{"formula": "AuInTe₂", "sg": "P1", "case": "biaxially strained by +1.6% in the (001) plane", "xc": "HSE06", "theoretical band gap Eg [eV]": 1.56}
{"formula": "NbPt", "sg": "Amm2", "xc": "r2SCAN", "formation energy [eV atom⁻¹]": -0.54}
{"formula": "FeNi₂HgN", "sg": "P4/mmm", "xc": "r2SCAN", "lattice parameter a [Å]": 3.922, "unit-cell edge length c [Å]": 3.794, "volumetric mass density [g/cm3]": 11.04, "average nearest-neighbor distance [Å]": 2.089, "mean bond length at the Hg site for 12-fold coordination [Å]": 2.743}
{"formula": "Cs₃AgAuI", "sg": "I4/mmm", "xc": "MS-PBEl", "mh* (harmonic average over directions) [mₑ]": 0.456, "enthalpy of mixing ΔH_mix from the P4/mmm end members Cs₃Au₂I and Cs₃Ag₂I [meV per atom]": 2.828}
{"formula": "SrAg₂Se₂", "sg": "P-3m1", "xc": "r2SCAN", "volumetric mass density [g/cm3]": 6.167, "average nearest-neighbor distance [Å]": 2.816, "lattice parameter a [Å]": 4.441, "unit-cell edge length c [Å]": 7.273, "mean Se-site bond distance (CN = 4) [Å]": 2.759}
{"formula": "HgAl2", "sg": "Fm-3m", "xc": "RPA@r2SCAN", "formation energy [eV atom⁻¹]": 0.12}
{"formula": "SrCaRu₂Ge₂", "sg": "P4mm", "xc": "PBEsol", "formation energy [eV atom⁻¹]": -0.51}
{"formula": "strontium aluminate", "sg": "Pnma", "xc": "PBEsol", "min. optical phonon freq. at Γ (imag. as negative) [cm⁻¹]": 103.1}